Task: estimate the DFT-r2SCAN result for FeSnTa(111) surface (space group F-43m, no. 216).
Answer: surface energy 2.04 J/m²

Task: estimate the PBEsol against the same mixture relaxed again result for Hf2IrMn (space group Fm-3m, no. 225) (compare: mixture).
Answer: energy in PBEsol above the mixture of its competing phases -12 meV per atom

Q: What does DFT-HSE06 give for B2C2Ca (space group I4/mcm, no. 140)?
A: The net moment is 0.00 μB per atom.

Task: estimate the DFT-r2SCAN result for C7Re2W5 (space group C2, no. 5).
Answer: energy of formation -0.12 eV per atom